{"formula": "GaHf2N", "sg": "#194", "case": "temperature: 300, mass of: Ga, mass: 7.0", "xc": "Boltzmann equation in r²SCAN+rVV10, with Ga's mass set to 7", "r²SCAN BTE mode-averaged phonon linewidth normalized by frequency at room temperature with mass substitution on one element [%]": 0.27, "relative coherence contribution to the lattice thermal conductivity at room temperature (BTE, r2SCAN, one element's mass changed) [%]": 0.05, "four-phonon contribution to the total scattering rate of heat-carrying phonons at room temperature with one element's mass modified (BTE, r2SCAN) [%]": 14.4, "phonon mean free path at 50% cumulative lattice thermal conductivity at room temperature (BTE, r2SCAN, one element's mass changed) [nm]": 148.0}
{"formula": "ordered Mg0.2Hg0.8Te", "sg": "#119", "case": "temperature: 300, mass of: Hg, mass: 112.4", "xc": "Boltzmann equation in r²SCAN+rVV10, with Hg's mass set to 112.4", "r²SCAN BTE mode-averaged phonon linewidth normalized by frequency at room temperature with mass substitution on one element [%]": 10.43}
{"formula": "As2HgSn", "sg": "#122", "case": "temperature: 300, mass of: Hg, mass: 112.4", "xc": "Boltzmann equation in r²SCAN+rVV10, with Hg's mass set to 112.4", "r²SCAN BTE mode-averaged phonon linewidth normalized by frequency at room temperature with mass substitution on one element [%]": 2.93, "relative coherence contribution to the lattice thermal conductivity at room temperature (BTE, r2SCAN, one element's mass changed) [%]": 7.38, "four-phonon contribution to the total scattering rate of heat-carrying phonons at room temperature with one element's mass modified (BTE, r2SCAN) [%]": 38.5, "phonon mean free path at 50% cumulative lattice thermal conductivity at room temperature (BTE, r2SCAN, one element's mass changed) [nm]": 12.3}
{"formula": "I12La6NaOs", "sg": "#148", "case": "temperature: 300, mass of: Na, mass: 133.0", "xc": "Boltzmann equation in r²SCAN, with Na's mass set to 133", "r²SCAN BTE mode-averaged phonon linewidth normalized by frequency at room temperature with mass substitution on one element [%]": 3.90, "relative coherence contribution to the lattice thermal conductivity at room temperature (BTE, r2SCAN, one element's mass changed) [%]": 15.00, "four-phonon contribution to the total scattering rate of heat-carrying phonons at room temperature with one element's mass modified (BTE, r2SCAN) [%]": 14.0, "phonon mean free path at 50% cumulative lattice thermal conductivity at room temperature (BTE, r2SCAN, one element's mass changed) [nm]": 36.9}
{"formula": "In5PbSb3Te", "sg": "#1", "case": "temperature: 300, mass of: Pb, mass: 118.7", "xc": "Boltzmann equation in r²SCAN+rVV10, with Pb's mass set to 118.7", "r²SCAN BTE mode-averaged phonon linewidth normalized by frequency at room temperature with mass substitution on one element [%]": 1.78, "relative coherence contribution to the lattice thermal conductivity at room temperature (BTE, r2SCAN, one element's mass changed) [%]": 2.63, "four-phonon contribution to the total scattering rate of heat-carrying phonons at room temperature with one element's mass modified (BTE, r2SCAN) [%]": 21.4, "phonon mean free path at 50% cumulative lattice thermal conductivity at room temperature (BTE, r2SCAN, one element's mass changed) [nm]": 130.7}
{"formula": "AuSZr3", "sg": "#63", "case": "temperature: 300, mass of: S, mass: 1.0", "xc": "Boltzmann equation in r²SCAN, with S's mass set to 1", "r²SCAN BTE mode-averaged phonon linewidth normalized by frequency at room temperature with mass substitution on one element [%]": 2.03, "relative coherence contribution to the lattice thermal conductivity at room temperature (BTE, r2SCAN, one element's mass changed) [%]": 6.23, "four-phonon contribution to the total scattering rate of heat-carrying phonons at room temperature with one element's mass modified (BTE, r2SCAN) [%]": 6.1, "phonon mean free path at 50% cumulative lattice thermal conductivity at room temperature (BTE, r2SCAN, one element's mass changed) [nm]": 17.6}
{"formula": "Gd4NaS5", "sg": "#87", "case": "temperature: 300, mass of: S, mass: 128.0", "xc": "Boltzmann equation in r²SCAN, with S's mass set to 128", "r²SCAN BTE mode-averaged phonon linewidth normalized by frequency at room temperature with mass substitution on one element [%]": 3.40, "relative coherence contribution to the lattice thermal conductivity at room temperature (BTE, r2SCAN, one element's mass changed) [%]": 1.00, "four-phonon contribution to the total scattering rate of heat-carrying phonons at room temperature with one element's mass modified (BTE, r2SCAN) [%]": 10.0, "phonon mean free path at 50% cumulative lattice thermal conductivity at room temperature (BTE, r2SCAN, one element's mass changed) [nm]": 84.2}
{"formula": "Sc2MnH6", "sg": "Fm-3m", "case": "temperature: 300, mass of: H, mass: 16.0", "xc": "Boltzmann equation in r²SCAN, with H's mass set to 16", "r²SCAN BTE mode-averaged phonon linewidth normalized by frequency at room temperature with mass substitution on one element [%]": 3.90, "relative coherence contribution to the lattice thermal conductivity at room temperature (BTE, r2SCAN, one element's mass changed) [%]": 10.00, "four-phonon contribution to the total scattering rate of heat-carrying phonons at room temperature with one element's mass modified (BTE, r2SCAN) [%]": 26.0, "phonon mean free path at 50% cumulative lattice thermal conductivity at room temperature (BTE, r2SCAN, one element's mass changed) [nm]": 7.4}